[PBEsol] wolframite-type MgWO4, (001) facet, 4.9 Å thick film: ionization energy = 7.78 eV
[PET-OMAD-S (machine-learned potential)] TaNbC2 (P-6m2), (11-20) facet, 5.5 Å thick film: surface energy = 2.22 J/m2
[PBE+D3(BJ)] ReWS2Se2 (P-6m2): volume = 18.2 Å³/atom
[revPBE] CuPt-ordered Ga2PAs, (11-20) facet, 8.0 Å thick film: surface energy = 0.52 J/m2
[PBE+D3(BJ)] SnCuO2 (P4mm), sheet, 3 layers (remark: doubtful): density of states within about 0.2 eV of the Fermi level = 0.362 states/eV per atom
[PBEsol] NaZrAl4 (Pm), Zn at the Al position (site 1 of 4), sublattice concentration 1/16: density of states within about 0.4 eV of the Fermi level = 0.471 states/eV per atom
[LDA] Ge3Sn3N8 (P-6): formation energy = -0.19 eV/atom
[r2SCAN] orthorhombic La2Ti2O7 (Cmc21), Y at the La position (7-fold site), sublattice concentration 1/8 (remark: doubtful: it includes the strain energy of another functional's geometry): substitution energy = -0.18 eV
[PBE+D3(BJ)] ScSbSe2Te (R3m), neutral Se antisite on the Te site (next to 3 Sb), 30-atom simulation cell, with respect to the elemental phases: formation energy = -0.27 eV
[r2SCAN+rVV10] WMoO6 (Pm), 2D sheet, 1 layer thick (remark: doubtful): electron affinity = 7.66 eV
[WC] MgCdSe2 (R3m): calculated smallest direct gap = 1.214 eV
[PBE0@PBE] GaAl4P3As2 (Imm2), (100) facet, 7.9 Å thick film: electron affinity = 3.65 eV
[PBE] BiSi2NbO8 (I-4m2), (100) surface, 10.3 Å film: ionization energy = 6.54 eV
[r2SCAN] alpha-AlF3, neutral H interstitial defect, 32-atom supercell: net spin moment of the cell = 1 μB, largest spin moment on one atom = 0.398 μB
[PBE] B6AsP2Sb3 (P31m): longitudinal speed of sound in a polycrystal = 7.111 km/s, transverse speed of sound in a polycrystal = 4.537 km/s, elastic Debye temperature = 597.4 K
[PBEsol] Fe2CoNi (P4/mmm), (110) facet, 6.8 Å thick film: density of states within about 0.2 eV of the Fermi level = 1.242 states/eV per atom, spin polarisation near the Fermi level = -28.77 %, largest spin moment on one atom = 2.736 μB
[PBEsol] tetragonal SnF2, (001) facet, 10.3 Å thick film: electron affinity = 2.63 eV
[PBEsol] GeBiSbTe3Se, sheet: electron affinity = 4.43 eV
[LDA] Ti3Cr3C2N4 (P3m1): formation energy = -1.11 eV/atom
[PBE] FePdAs2Se2 (P21), (100) facet, 11.7 Å thick film (remark: doubtful: it includes the strain energy of another functional's geometry): surface energy = 0.83 J/m2
[PBE] GeSi3 (Cm), neutral missing Si atom (site 1 of 9), supercell size: 36 atoms, chemical potential limit: Ge-rich: formation energy = 3.57 eV
[PBE] CrCl3, Ti at the Cr position in a sheet, sublattice concentration 1/8: substitution energy = -1.77 eV
[PET-OMAD-S (machine-learned potential)] Cd4ZnS2Se3 (Imm2), (100) surface, 6.2 Å film: surface energy = 0.40 J/m2
[PW91] NbAlN2 (P-3m1), neutral Nb antisite on the Al site, 36-atom supercell, +2.4% in-plane biaxial strain, (0001)-oriented in the ordered crystal's frame: density of states within about 0.4 eV of the Fermi level = 0.337 states/eV per atom
[optB88-vdW] TaSnSe4 (P2/m), sheet, 1 layer: density of states within about 0.2 eV of the Fermi level = 0.449 states/eV per atom
[HSE06] tetragonal SrHfO3: calculated band gap = 5.65 eV; vs experiment: SrHfO3 (cubic perovskite, Pm-3m): band gap 6.1 eV
[MACE-MPA-0 (machine-learned potential)] NbWMo (Fmm2): volume = 16.6 Å³/atom
[PET-OMat-S (machine-learned potential)] AlGaP2 (P-4m2), neutral Al antisite on the Ga site (site 1 of 2), 24-atom simulation cell, with respect to the elemental phases: formation energy = -0.41 eV
[PBEsol] HfTaC2 (P4/mmm), neutral missing C atom (next to 2 Hf and 4 Ta), 32-atom supercell: mean outward shift of the defect site's first shell of neighbours = 0.101 Å, largest shift of a host atom = 0.131 Å
[PET-MAD-S 1.6 (machine-learned potential)] TiNbInC (P-6m2), (11-20) surface, 4.7 Å film: surface energy = 2.31 J/m2
[LDA] LaTi2BiO6 (Pmm2): net magnetic moment = 0.00 μB/atom
[MACE-MPA-0+D3(BJ) (machine-learned potential)] InGa3Se2S2 (P3m1), Pb at the In position, sublattice concentration 1/4: substitution energy = 1.13 eV